Computed values

Pb substituting for Ga in beta-GaS (P63/mmc) (under +1% of biaxial strain in the (0001) plane, 1 in 16) was studied in PBE+D3 (remark: doubtful: it includes the strain energy of another functional's geometry), where its substitutional energy equals 2.20 eV.
Within PBEsol, the Cu_{Ag} defect in Ag (site fraction 1/27) is found to have a substitutional energy of 0.37 eV.
The Co_{Ni} defect in NiB (Cmcm) (site fraction 1/12) was studied in PBEsol, where its substitutional energy equals -0.39 eV.
Within PET-MAD-S 1.6 (machine-learned potential), the Nb_{Zr} defect in ZrCuSiAs (P4/nmm) (site fraction 1/8) is found to have a substitutional energy of 1.21 eV.